tetragonal strontium gold fluoride (SrAuF₄) (I4/mcm, no. 140), point defect Vac_Sr×, periodic cell with 24 atoms by r2SCAN → near-Fermi-level density of states (DOS, window half-width ≈ 0.4 eV) 0.456 states/eV per atom
Ti5Co3 (P63/mcm), neutral Ti interstitial, 32-atom cell by BLYP → near-Fermi-level density of states (DOS, window half-width ≈ 0.4 eV) 1.043 states/eV per atom
tetragonal VMoPt₁₄ intermetallic (P4/mmm, no. 123), point defect Hᵢ×, periodic cell with 32 atoms by PBEsol → near-Fermi-level density of states (DOS, window half-width ≈ 0.4 eV) 0.955 states/eV per atom, electron spin polarization in an energy window around EF 4.98 %, total magnetic moment per cell 0.517 Bohr magnetons, highest spin magnetic moment among all atomic sites 0.362 Bohr magnetons
tetragonal tin germanide (SnGe₂) (I4̄m2, no. 119), point defect Sb_Ge (next to 4 Sn), 1/20 substitution by optB86b-vdW → near-Fermi-level density of states (DOS, window half-width ≈ 0.4 eV) 0.165 states/eV per atom
hexagonal lanthanum hafnium germanide (LaHfGe₃) (P6₃/mmc, no. 194) by r2SCAN → near-Fermi-level density of states (DOS, window half-width ≈ 0.4 eV) 0.231 states/eV per atom
tetragonal niobium molybdenum chromium nitride (NbMoCr₂N₂) (P4mm, no. 99), point defect Nb_Cr× (site 2 of 2), periodic cell with 24 atoms by WC → near-Fermi-level density of states (DOS, window half-width ≈ 0.4 eV) 0.466 states/eV per atom
rhombohedral palladium nickel antimonide (Pd₃NiSb₈) (R3̄, no. 148), point defect Sbᵢ×, periodic cell with 24 atoms by PBEsol → near-Fermi-level density of states (DOS, window half-width ≈ 0.4 eV) 0.402 states/eV per atom
orthorhombic Sr₄Pd₈In₃Ga intermetallic (Fmm2, no. 42) by PBEsol → near-Fermi-level density of states (DOS, window half-width ≈ 0.4 eV) 0.381 states/eV per atom, mixing energy relative to SrPd₂In and SrPd₂Ga in the Pmmn structure 2.254 meV/atom
Ba2RhBiN (P4/mmm) by HSEsol → near-Fermi-level density of states (DOS, window half-width ≈ 0.4 eV) 0.294 states/eV per atom
rhombohedral lead tin ruthenium oxide (PbSnRu₂O₆) (R3, no. 146), point defect Vac_Ru× (site 2 of 2), periodic cell with 30 atoms by PBEsol (remark: doubtful: it relaxed to a cell whose proportions differ from the given one's by over 8%) → near-Fermi-level density of states (DOS, window half-width ≈ 0.4 eV) 0.564 states/eV per atom, electron spin polarization in an energy window around EF -11.31 %, total magnetic moment per cell 3.864 Bohr magnetons, highest spin magnetic moment among all atomic sites 0.857 Bohr magnetons
cubic manganese cobalt germanide (MnCo₂Ge) (Fm3̄m, no. 225), point defect Al_Mn, 1/8 substitution by r2SCAN → near-Fermi-level density of states (DOS, window half-width ≈ 0.4 eV) 0.371 states/eV per atom, total magnetic moment per cell 36.3 Bohr magnetons, highest spin magnetic moment among all atomic sites 3.284 Bohr magnetons
cubic potassium scandium ruthenium oxide (K₂ScRuO₆) (Fm3̄m, no. 225), point defect Sc_Ru×, periodic cell with 40 atoms by optB86b-vdW → near-Fermi-level density of states (DOS, window half-width ≈ 0.4 eV) 0.532 states/eV per atom